Simulation summary

RPBE gives Ga at the Σ5 (001) twist grain boundary in fcc Cu (one solute atom per 0.64 nm²) (remark: only its sign in r2SCAN was checked against measurements) a Rice-Wang change in cleavage work per impurity atom (negative when embrittling), impurity at its minimum-energy site on either cleaved surface of -0.21 eV.